* amorphous oxide of Ga and Zn in the atomic ratio 2:1, O atom (bonded to 3 Ga; 2.94 Å from the defect) at an O vacancy holding two H (charge +2; as one H on metal and a hydroxyl; the missing O was bonded to 2 Ga and 2 Zn; nearest metals Ga at 1.9 Å, Zn at 1.9 Å, Ga at 2.4 Å, Zn at 2.5 Å and Zn at 3.3 Å): HSE06 on r2SCAN geometries (remark: such values missed their lab check; a learned potential made the glass) quadrupole coupling C_Q of ¹⁷O 6.20 MHz
* amorphous oxide of In and Zn in the atomic ratio 5:1, O atom (bonded to 3 In and 1 Zn; 3.58 Å from the defect) at interstitial H (charge +1; as a hydroxyl; nearest metals Zn at 2.4 Å, In at 2.6 Å, In at 2.7 Å, In at 2.8 Å and Zn at 2.8 Å): HSE06 on r2SCAN geometries (remark: such values missed their lab check; a learned potential made the glass) quadrupole coupling C_Q of ¹⁷O 0.94 MHz